Formula & System & Theory & Remark & Result \\
\hline
Zn_Ni substitutional defect in amorphous Ni55W45 & mean over sites & r²SCAN & not checked against measurements; a learned potential made the glass & substitution energy (against bulk Zn and bulk Ni) 0.24 eV \\
TiBr4/Br-covered γ-TiAl(110) (Al-terminated, 7.3 Br/nm²) & 1.37 nm² cell & rev-vdW-DF2 & the surface itself rearranges; an adsorbed state may be short-lived; the layer has a lower arrangement that the search missed; may include a further rebuilding of the surface & shortest bond from adsorbate Br to surface Al 2.83 Å; longest Ti-Br bond length within the adsorbate 2.40 Å \\
Ga_Al defect near the Al2O3-on-GaN(0001) interface & 0.9 Å into the amorphous Al2O3 from interface 2, the N face, (000-1), of GaN against Al2O3, at a site bonded to 1 N + 3 O & r²SCAN & one site in one model; shallow levels aren't counted & stable charge across the gap of GaN 0.00 e \\
self-trapped holes (a peroxide at charge +2) in amorphous In-Zn oxide (In:Zn = 5:1) & on atoms within a few Å of an O site at the top of the valence band, originally bonded to Zn at 1.94 Å, In at 2.08 Å, In at 2.11 Å, Zn at 2.18 Å & HISS & a learned potential made the glass; not checked against measurements, and a related check on crystals missed; one site in one model & transition level below conduction band (+2/0) 0.73 eV; transition level above valence band (+2/0) 2.10 eV \\
Al(CH3)2Cl(ads) → Al(CH3)2(ads) + Cl(ads) on iPr-amd-precovered (1.2 nm⁻²) Al/Ni-terminated NiAl(110) & 1.64 nm² cell, iPr-amd: N,N'-diisopropylacetamidinate & harmonic transition-state theory on r2SCAN+rVV10//rev-vdW-DF2 & the same calculation in rev-vdW-DF2 missed its lab check on clean surfaces' barriers; may be too fast, as any rise to the separated fragments isn't counted & log10 of the forward rate constant in s⁻¹ (200 °C) 9.1; log10 of the forward rate constant in s⁻¹ (300 °C) 9.8; log10 of the forward rate constant in s⁻¹ (400 °C) 10.2; log10 of the reaction probability per collision from the gas (300 °C, if the layer doesn't block it) 0.0 \\
ferroelectric lithium niobate & iridium at the lithium position & r2SCAN with HSE06 band edges & a charge may not be stable; a further charge may be stable & lowest stable charge -2 e \\
AlN(10-10) passivated with one NH2 group per top-layer Al and one H atom per top-layer N & reaction N-H* + Ti(OiPr)4 → N-Ti(OiPr)3* + iPrOH (first ligand exchange), 0.93 nm² cell & r2SCAN+rVV10 & - & length of the new Ti-N bond in the product 1.94 Å \\
gas-phase abstraction Ni(tmeda)Cl2 + F → Ni(CH3N(CH2)CH2CH2N(CH3)CH3)Cl2 + HF & tmeda: tetramethylethylenediamine & r2SCAN-D4//ωB97X-D3(BJ) & the same calculation in ωB97M-V missed its lab check on transition metals' reaction enthalpies; spin-contaminated & reaction enthalpy at 298 K -247.6 kJ/mol \\